Simulation summary

Q: What does r2SCAN meta-GGA give for tetragonal Fe<sub>5</sub>Pt<sub>4</sub>Ni (space group No. 123)?
A: The net magnetic moment is 1.8 μB per atom.